Computed values

Formula & Space group & Case & Functional & Remark & Result \\
\hline
porous low-k organosilicate glass (SiCOH) with two methyl groups per three Si atoms (simulated as Si$_{27}$C$_{18}$O$_{45}$H$_{54}$) & - & reaction Si-O + HBr → Si-Br + H-O of one molecule with one Si-O bond, reactant complex, for one Si–O bond (1.64 Å, Si–O–Si angle 133°) chosen for a low-lying TS, with 3 O and 1 C around the attacked Si and 2 Si around the leaving O & r²SCAN+rVV10 & the glass is a bond-switching model & d(Si–O) between the attacked and leaving atoms 1.65 Å; Si–Br distance (attacked atom to the molecule's Br) 4.32 Å; distance between the attacking molecule's bromine and the transferring hydrogen 1.45 Å; leaving O–transferred H separation 1.87 Å \\
dication [Ce(NH$_{3}$)(OH)(H$_{2}$O)$_{6}$]²⁺ in water & - & distorted square antiprismatic, doublet & ωB97M-V/SMD//B3LYP-D4 with no outer waters & - & E$_{HOMO}$ -8.584 eV; lowest unoccupied MO energy (orbital may be spatially diffuse) 0.229 eV; continuum solvation free energy ΔG$_{solv}$ -920.8 kJ/mol; total dipole moment (COM origin) 12.03 D \\
(110) surface of tungsten carrying 3.5 Cl per nm² on the terrace & - & etch step *WOCl2 + *Cl → WOCl3(g) (the W is an adatom, and takes Cl from the terrace), A = 1.13 nm² per surface cell & r²SCAN+rVV10 & not checked against measurements; a higher saddle may lie on the way; the product is barely a minimum & E$_{TS}$ − E$_{products}$(ads) 0.00 eV \\
gaseous (1,3-cyclohexadiene)(methylcyclopentadienyl)iridium (Ir(MeCp)(chd)) & - & C atom (bonded to H, 2 C and Ir; C-C 1.43 to 1.44 Å, C-Ir 2.11 Å; one of 2 alike), isolated molecule & r²SCAN ΔSCF on r²SCAN+rVV10 geometries & its lab check passed, but lacked some of these elements & C 1s binding energy (referenced to the vacuum level, calibrated to one measured line) 289.94 eV; shift in C 1s core ionisation energy relative to carbon attached to 4 H in CH$_{4}$ gas -0.90 eV; ΔBE_initial(C 1s) vs. C bonded to 4 H in CH$_{4}$(g) 0.86 eV; C 1s final-state shift (screening part only) vs. C bonded to 4 H in CH$_{4}$(g) -1.76 eV \\
the intermediate in the aqueous cleavage of the Si-C bond of Si(CH2SiH3)2F-CH2SiH3 (a cluster model of SiC or SiCO) by HF & - & 3 further explicit waters, etchant at 1 mol/L, associative path; at this point: adduct & ωB97M-V/SMD//B3LYP-D4 & - & Si(central)–C(leaving) Wiberg index 0.80; IAO partial charge of the central Si 1.59 e; IAO charge q(C) of the leaving atom -1.07 e \\
3C-SiC & F-43m & interstitial C, in its lowest form at each charge & HSE06 & not checked against measurements & variation in defect formation energy with Fermi level at the top of the valence band, charge state +1, isotropic volume change of -1.5% 259 meV; variation in defect formation energy with Fermi level at the top of the valence band, charge state +1, isotropic volume change of +1.5% -252 meV; formation energy relative to the unstrained crystal at -2% biaxial strain in the (001) plane, most stable orientation, defect charge +1, Fermi energy at the valence band edge 296 meV; formation energy relative to the unstrained crystal at +2% biaxial strain in the (001) plane, most stable orientation, defect charge +1, Fermi energy at the valence band edge -570 meV; strain-induced shift in formation energy for the lowest-energy defect orientation, uniaxial stress along [110], -1% strain, q = +1, E$_{F}$ = E$_{VBM}$ 125 meV; strain-induced shift in formation energy for the lowest-energy defect orientation, uniaxial stress along [110], +1% strain, q = +1, E$_{F}$ = E$_{VBM}$ -157 meV \\
alpha-aluminium oxide & - & Ir$_{i}$, net magnetization 0 μB (q = +3), 1 μB (q = +2), metastable geometry for q = +3 & DD-r²SCAN + one-dimensional multiphonon theory with HSE06 coupling & the same atoms are lower as another defect; the carrier changes its orbital on the way; from an extrapolated curve; other routes probably dominate; such values missed their lab check badly, and real capture can be far faster & direct MPE electron capture cross section at 300 K (initial charge +3) 1.1e-20 cm² \\
gaseous ZnEt2(NCMe) & - & name: (acetonitrile)diethylzinc & ωB97M-V without VV10//ωB97X-D3(BJ) & - & total dipole moment 5.96 D \\
the gas-phase dissociation WCp2H2⁻ → WCp2H⁻ + H & - & - & ωB97M-V//ωB97X-D3(BJ) & not checked against measurements; the ion is at best metastable & dissociation energy (T = 0 K) 1.80 eV \\
Si2N2O & Cmc21 & vacancy of O next to interstitial H, charge +1, Cs symmetry, local vibrational mode: the highest of 2 & RPBE at r²SCAN's lattice & the H fills the vacancy; rough, as the stretch pulls hard on its neighbours & ν$_{harm}$ 1591 cm-1 \\
bare Ru(0001) & - & In atom (in CH3In; bonded to C, and to 3 Ru of the surface) of reacted InMe3 (split into CH3In (on Ru) and 2 × CH3 (on Ru)), coverage 0.99 per nm² & PBEsol ΔSCF on r²SCAN+rVV10 geometries & not checked against measurements; other products may be lower & core-level In 3d5/2 binding-energy shift (relative to In bonded to 3 C in gaseous InMe3, after adding the adsorbate-free surface's work function) -1.59 eV \\
hydroxylated monoclinic HfO2(001), with 7.6 bridging OH per nm² & - & reaction O-H* + AlMe3 → O-AlMe2* + CH4 (first ligand exchange), 1.06 nm² cell & r²SCAN+rVV10 & - & ZPE contribution to E$_{a}$ (from the adsorbed state) -0.12 eV; zero-point correction to E$_{TS}$ − E(separated reactants) -0.02 eV; zero-point energy correction to the adsorption energy before reaction 0.10 eV; ΔZPE (separated reactants → separated products) 0.05 eV \\
gas-phase reaction NCl → N + Cl & - & - & a collision-limit estimate on r²SCAN-D4//PBE0-D3(BJ) & not checked against measurements & common logarithm of an upper bound on the high-pressure-limit rate constant in s⁻¹ at 200 °C -17.5; common logarithm of an upper bound on the high-pressure-limit rate constant in s⁻¹ at 300 °C -11.8; common logarithm of an upper bound on the high-pressure-limit rate constant in s⁻¹ at 400 °C -7.8 \\
N-for-O substitution in the amorphous ZrO$_{2}$ layer of an Pt(111)-electrode stack & - & 1.0 angstrom from the electrode's outer atomic plane at interface no. 1, bonding partners 1 Pt and 3 Zr, 9.9×10¹³ per square centimetre & r²SCAN & one site in one model; the defect moves or rebonds away from this site; includes a wider rearrangement of the stack; another form of the defect shifts it differently; only its sign was checked against measurements & ΔΦ$_{B}$,n (> 0 when the effective work function increases) -0.13 eV \\
silicon & #227 & brittle cleavage parallel to the (100) crystallographic plane & r²SCAN & this method missed its lab check; leaves out plastic flow and lattice trapping & minimum Griffith mode-I fracture toughness over crack-front directions 0.70 MPa m^0.5; Griffith fracture toughness K_Ic (max. over crack front orientations) 0.71 MPa m^0.5 \\
CuAl & C2/m & Al on Cu's site, the 4i Cu site whose nearest neighbor is Al at 2.49 Å, cell with β = 125° & r²SCAN + defect scattering theory & not checked against measurements & direction-averaged residual resistivity per atomic percent in the dilute limit 2.92 μΩ cm per at.%; residual resistivity increase per at.% of defects along [100], dilute limit 3.63 μΩ cm per at.%; dilute-limit defect resistivity per at.% for current along b 2.45 μΩ cm per at.%; specific residual resistivity along the c axis (dilute limit) 2.42 μΩ cm per at.% \\